- MoOCl4* → MoCl4* + O* on Mo(110) precovered with 10.7 O/nm², surface cell area 1.12 nm²: r2SCAN+rVV10//rev-vdW-DF2 (remark: the same calculation in rev-vdW-DF2 missed its lab check on clean surfaces' barriers; the layer has a lower arrangement that the search missed; the barrier may be far too high, as the path may not begin at the reactant's lowest pose; the layer rearranges into a higher form than its reference, and a lower one may exist) apparent activation energy relative to the gas-phase reactant -2.71 eV, transition-state destabilization relative to the clean surface, both energies referenced to the gas (positive = less stable) 3.90 eV